compound  system  functional  remark  result
hydroxylated (101) face of α-cristobalite SiO₂ with 4.9 OH nm⁻² present as single silanols  band of the bend of OH bonded to Si (mixed with the Si-O stretch of OH bonded to Si; motion of the slab's own bonds; the lower in wavenumber of 2 such; one mode per cell) at the reacting site before the step O-MoCl4* + H2O → O-MoCl3(OH)* + HCl (earlier: MoCl5 binds at O-H and loses Cl as HCl), 1.6 nm² surface cell  rev-vdW-DF2  not checked against measurements  surface-normal component of the infrared intensity per cell 0.4 km/mol
otherwise hydrogen-passivated Si₀.₂₅Ge₀.₇₅(001)-2×1 surface  band of the wag of H bonded to B and Si (mixed with the motion of the slab's own bonds; twist of BH2 bonded to two Si; one mode per cell) at the reacting site after the step B2H6(g) → BH3* + BH3(g) (at the two atoms of one dimer (bare Si and bare Si)), 2.5 nm² surface cell  rev-vdW-DF2  not checked against measurements; the product may have lower forms  surface-normal component of the infrared intensity per cell 0.0 km/mol
pristine Mo(110)  band of the in-plane vibration of H bonded to three Mo (mixed with the up-and-down vibration of H bonded to three Mo; 2 modes per cell) at the reacting site after the step OMe* → H2C=O* + H* (earlier: OMe is adsorbed alone), 1.1 nm² surface cell  r2SCAN+rVV10  not checked against measurements; the product may have lower forms  surface-normal component of the infrared intensity per cell 0.4 km/mol
Ir(111), with a quarter layer of O in fcc hollows (2×2)  band of the bend of CH bonded to two C and Ru (mixed with the C-C stretch of CH bonded to two C and Ru; the 4th highest in wavenumber of 6 such; 6 modes per cell) at the reacting site after the step Ru(EtCp)2 → C14H17Ru* + H* (Ru(EtCp)2 dissociates at a C-H bond of an ethyl's CH3), 1.0 nm² surface cell  PBEsol  not checked against measurements; the product may have lower forms  surface-normal component of the infrared intensity per cell 2.6 km/mol
InGaZnO₄ (amorphous, surface OH: 6.9 nm⁻²)  band of the bend of OH bonded to Ga and In (the lower in wavenumber of 2 such; one mode per cell) at the reacting site before the step O-H* + O-MoO2Cl* → (O)2MoO2* + HCl (earlier: MoO2Cl2 binds at O-H and loses Cl as HCl), 1.2 nm² surface cell  rev-vdW-DF2  not checked against measurements; one small patch, and a learned potential made the glass  surface-normal component of the infrared intensity per cell 1.9 km/mol
GaN(101̄0) (bare)  band of the rock of CH3 bonded to N (mixed with the antisymmetric deformation of CH3 bonded to N; the highest in wavenumber of 3 such; 4 modes per cell) at the reacting site after the step Hf(NMe2)4 → Hf(NMe2)3* + NMe2*, 1.0 nm² surface cell  PBEsol  not checked against measurements; the product may have lower forms  surface-normal component of the infrared intensity per cell 28 km/mol
hydroxylated (1̄11) surface of monoclinic HfO₂ with 2.3 terminal OH/nm² and 2.3 bridging OH/nm²  band of the C-H stretch of CH3 bonded to C (the lower in wavenumber of 2 such; one mode per cell) at the reacting site after the step O-H* + AlEt3 → O-AlEt2* + C2H6, 1.3 nm² surface cell  PBEsol  not checked against measurements; the product may have lower forms  surface-normal component of the infrared intensity per cell 32 km/mol
pristine Si(001)(2×1)  band of the Sn-B stretch of BH2 bonded to Si and Sn (one mode per cell) at the reacting site after the step BH3(g) → BH2* + H* (at the two atoms of one dimer (bare Si and bare Sn)), 2.4 nm² surface cell  r2SCAN+rVV10  not checked against measurements; the product may have lower forms  surface-normal component of the infrared intensity per cell 0.3 km/mol
β-phase Si₃N₄ (0001) surface with areal densities of 6.0 NH₂/nm² and 6.0 NH/nm²  band of the wag of NH2 bonded to Hf (mixed with the bend of NH bonded to Hf and Si; one mode per cell) at the reacting site after the step N-H* + N-Hf(NH2)3* → (N)2Hf(NH2)2* + NH3 (earlier: HfCl4 binds at N-H and loses Cl as HCl, then NH3 replaces the grafted group's Cl with NH2, releasing HCl (three times)), 1.5 nm² surface cell  PBEsol  not checked against measurements; the product may have lower forms; less sure, as it couples to atoms that were held; rough, from few k-points  integrated IR absorption intensity per cell, summed over both in-plane polarisations 23 km/mol
surface-hydroxylated α-Al₂O₃(0001) with bridge-bonded OH at an areal density of 15.3 nm⁻²  band of the O-H stretch of hydrogen-bonded OH bonded to two Al and Ru (the lower in wavenumber of 2 such; one mode per cell) at the reacting site after the step O-H* + RuCp2 → O-Ru(C5H5)* + CpH, 1.4 nm² surface cell  r2SCAN+rVV10  not checked against measurements; the product may have lower forms  surface-normal component of the infrared intensity per cell 9.7 km/mol
hydroxylated h-La₂O₃(0001) (10.0 OH nm⁻²)  band of the O-H stretch of weakly hydrogen-bonded OH bonded to two La (mixed with the O-H stretch of OH bonded to three La; one mode per cell), 1.2 nm² surface cell  rev-vdW-DF2  not checked against measurements; one of several forms of this termination  surface-normal component of the infrared intensity per cell 0.7 km/mol
Si₀.₅Ge₀.₅(100) with OH bonded to each dimer's Si and H bonded to its Ge, alternating from side to side along the dimer row  band of the antisymmetric C-H stretch of CH3 bonded to N (the lower in wavenumber of 2 such; 8 modes per cell) at the reacting site after the step O-H* + Hf(NMe2)4 → O-Hf(NMe2)3* + HNMe2, 1.2 nm² surface cell  PBEsol  not checked against measurements; one random arrangement of the alloy; the product may have lower forms; rough, from few k-points  integrated IR absorption intensity per cell, summed over both in-plane polarisations 270 km/mol